Computed values

We ran DFT-r2SCAN on Be2Na4K2O5 in P42/mnm (temperature: 600 K) and found that its frequency at 50% cumulative lattice thermal conductivity for 100 nm grains is 65 cm^-1 and its frequency at 90% cumulative lattice thermal conductivity for 100 nm grains is 202 cm^-1.

We ran r2SCAN+U on CrMn5O8 in C2/m (temperature: 600 K) and found that its frequency at 50% cumulative lattice thermal conductivity for 100 nm grains is 88 cm^-1 and its frequency at 90% cumulative lattice thermal conductivity for 100 nm grains is 270 cm^-1.

We ran r2SCAN+rVV10 on Mn2SrSb2 in P-3m1 (temperature: 300 K) and found that its frequency at 50% cumulative lattice thermal conductivity for 100 nm grains is 60 cm^-1 and its frequency at 90% cumulative lattice thermal conductivity for 100 nm grains is 109 cm^-1.

We ran r2SCAN+rVV10 on SnCa2Se3 in P-3m1 (temperature: 300 K) and found that its frequency at 50% cumulative lattice thermal conductivity for 100 nm grains is 72 cm^-1 and its frequency at 90% cumulative lattice thermal conductivity for 100 nm grains is 170 cm^-1.

We ran r2SCAN+rVV10 on SnGa2Te in I-42d (temperature: 300 K) and found that its frequency at 50% cumulative lattice thermal conductivity for 100 nm grains is 54 cm^-1 and its frequency at 90% cumulative lattice thermal conductivity for 100 nm grains is 98 cm^-1.

When ZnCu2GeSe2S2 in Fmm2 (temperature: 300 K) is calculated with DFT-r2SCAN, the frequency at 50% cumulative lattice thermal conductivity for 100 nm grains is 51 cm^-1 and the frequency at 90% cumulative lattice thermal conductivity for 100 nm grains is 108 cm^-1.

We ran DFT-r2SCAN on AgCr2S4 in Fd-3m (at 300 K) and found that its frequency at 50% cumulative lattice thermal conductivity for 100 nm grains is 59 cm^-1 and its frequency at 90% cumulative lattice thermal conductivity for 100 nm grains is 159 cm^-1.

When Cd3PrP3 in P63/mmc (temperature: 300 K) is calculated with DFT-r2SCAN, the frequency at 50% cumulative lattice thermal conductivity for 100 nm grains is 51 cm^-1 and the frequency at 90% cumulative lattice thermal conductivity for 100 nm grains is 124 cm^-1.

When Y2Si3O3N4 melilite (temperature: 600 K) is calculated with DFT-r2SCAN, the frequency at 50% cumulative lattice thermal conductivity for 100 nm grains is 101 cm^-1 and the frequency at 90% cumulative lattice thermal conductivity for 100 nm grains is 699 cm^-1.

When Ga3AsTeSe2 in Cm (temperature: 300 K) is calculated with r2SCAN+rVV10, the frequency at 50% cumulative lattice thermal conductivity for 100 nm grains is 58 cm^-1 and the frequency at 90% cumulative lattice thermal conductivity for 100 nm grains is 98 cm^-1.

When MnCaO3 in Pnma (temperature: 300 K) is calculated with r2SCAN+U, the frequency at 50% cumulative lattice thermal conductivity for 100 nm grains is 122 cm^-1 and the frequency at 90% cumulative lattice thermal conductivity for 100 nm grains is 330 cm^-1.

We ran r2SCAN+U on FeTi2O5 in C2/c (at 300 K) and found that its frequency at 50% cumulative lattice thermal conductivity for 100 nm grains is 98 cm^-1 and its frequency at 90% cumulative lattice thermal conductivity for 100 nm grains is 305 cm^-1.